DFT results

zinc-blende GaAs [F-43m], Ti on Ga's site, neutral, 1 unpaired electron by DFT (r2SCAN) -> displacement of Ti from the lattice site 0.01 Å